DFT results

* Mg2Cd4S3Se3 (P3m1): PET-MAD-S 1.6 (machine-learned potential) polycrystalline shear modulus in the Voigt-Reuss-Hill approximation 17.14 GPa, aggregate Young's modulus Y (VRH) 46.48 GPa, C11 78.17 GPa, C12 44.31 GPa, C13 38.98 GPa, C33 84.18 GPa
* LiSeS7 (Cm): vdW-DF3-opt2 ΔE_f -0.26 eV/atom
* Sn2PbSi (I-42d), +2% uniaxial strain along [110]: r2SCAN strain averaged over the two transverse directions -0.501 %
* Ge3SiC4 (P-6m2): mTASK calculated electronic band gap 2.24 eV
* LaPtBiO6 (P312): GW (G0W0 from HSE06) calculated lowest direct bandgap 3.690 eV
* In4Al2NSbAs4 (Pm), [100] axis strained uniaxially by +1.5%: PBEsol calculated electronic band gap 0.00 eV
* Ni3In2Ge (P6/mmm), lattice fixed to that of Ni3In2Sn: r2SCAN+rVV10 magnetization M 0.11 Bohr magnetons per atom
* Au6AgPd (Cmmm): HSE06 ΔE_f -0.08 eV/atom